rhodium (space group Fm$\bar{3}$m), cleavage along a (111) plane doped with Sc at Rh sites, Γ_Sc = 4.0 nm⁻² (1 per 4 primitive 2D cells), cell charge q = 0, cleaved between atomic planes spaced by 2.19 Å by PBEsol on rescaled r2SCAN geometries (remark: the same calculation in r2SCAN missed its lab check; may be of another magnetic state) → E$_{seg}$ per Sc atom (bulk → relaxed cleavage surface, negative values weaken cohesion) -0.36 eV, change in relaxed work of separation ΔW$_{sep}$/W$_{sep}$,0 relative to the pure crystal -4.8 %